H at an interstitial site adjacent to Al at the La position in hexagonal La2O3 [P-3m1] (charge 0, spin 1/2, about C1 symmetry, nucleus: La with 7 O at 2.33 to 2.92 Å, 3.74 Å from the atom with the most spin) was studied in hybrid DFT (HSE06) (remark: this charge is never the stable one; the cell is far too small for this state; the isotropic part lacks core polarization), where its isotropic hyperfine constant a_iso of ¹³⁹La equals 53.7 MHz and its ¹³⁹La dipolar hyperfine term A_dip (A∥ = A_iso + 2A_dip) equals 5.20 MHz.
the second transition state in the aqueous oxidation of the Si-Si bond of Si(AsH2)(SiH3)(OH)-SiH3 (a cluster model of silicon with arsenic) by H2O2 (3 further explicit waters, etchant at 1 mol/L, multistep oxidation; at this point: H transfer) was studied in B3LYP-D4/C-PCM, where its Si–Si_LG distance (LG: leaving group) equals 2.360 angstrom and its modulus of the imaginary frequency ωi equals 577 cm⁻¹.
Within r2SCAN ΔSCF on r2SCAN+rVV10 geometries, a C atom (bonded to H and 2 C, and to Ga of the surface) of intact adsorbed MgCp2 on bare GaAs(110) (coverage 0.74 per nm²) (remark: not checked against measurements; partly dissociated, with a bond stretched by over 18%) is found to have a shift in carbon 1s binding energy from that of carbon bonded to H, 2 C and Mg in gaseous bis(cyclopentadienyl)magnesium of -0.98 eV, a carbon 1s initial-state core-level shift relative to C bonded to H, 2 C and Mg in gaseous MgCp2 of 0.83 eV and a final-state effect on the C 1s BE shift, referenced to C bonded to H, 2 C and Mg in the gas-phase MgCp2 molecule of -1.81 eV.
RuSi [Pm-3m] (relaxed [100] tensile loading at a fixed hydrostatic pressure of 8 GPa, with the pressurized crystal as the stress and strain reference) was studied in DFT (r2SCAN) (remark: past the first instability in r2SCAN), where its interatomic distance for the most elongated Ru–Ru neighbor pair under 10% tensile strain equals 3.176 angstrom, its interatomic distance for the most elongated Ru–Ru neighbor pair under 10.9% tensile strain equals 3.201 angstrom, its interatomic distance for the most elongated Ru–Ru neighbor pair under 12.5% tensile strain equals 3.248 angstrom and its interatomic distance for the most elongated Ru–Ru neighbor pair under 15% tensile strain equals 3.320 angstrom.